Computed values

orthorhombic Pca2_1 Hf0.5Zr0.5O2 doped with Ge on 6.25% of the cation sites, with uncompensated vacancies on 3.12% of the O sites, zero external stress, one Hf15Zr15Ge2O62 SQS supercell, one domain, index 1 for the long axis and 3 for the polar axis, pointing along P relative to fluorite
functional: DFT-PBEsol
remark: not checked against measurements
second-order elastic constant C44: 78 GPa
second-order elastic constant C55: 74 GPa
second-order elastic constant C66: 103 GPa

polar orthorhombic (Pca21) HfO2 with Lu on 6.25% of the cation sites and Nb on 6.25% of the cation sites, stress-free, one quasi-random Hf28Lu2Nb2O64 cell, single domain, axis 1 the long one and 3 along the polarization as counted from fluorite
functional: DFT-r2SCAN
remark: not checked against measurements
second-order elastic constant C44: 93 GPa
second-order elastic constant C55: 89 GPa
second-order elastic constant C66: 132 GPa

polar orthorhombic (Pca21) Hf0.75Zr0.25O2 with uncompensated vacancies on 6.25% of the O sites, stress-free, one quasi-random Hf24Zr8O60 cell, single domain, axis 1 the long one and 3 along the polarization as counted from fluorite
functional: DFT-PBEsol
remark: not checked against measurements
second-order elastic constant C44: 84 GPa
second-order elastic constant C55: 87 GPa
second-order elastic constant C66: 125 GPa

Hf0.5Zr0.5O2 (polar orthorhombic Pca2₁) doped with Sb on 12.5% of the cation sublattice and charge-balanced by vacancies on 3.12% of O sites, zero external stress, one Hf14Zr14Sb4O62 SQS supercell, one domain, index 1 for the long axis and 3 for the polar axis, pointing along P relative to fluorite
functional: DFT (LDA)
remark: not checked against measurements
second-order elastic constant C44: 79 GPa
second-order elastic constant C55: 67 GPa
second-order elastic constant C66: 105 GPa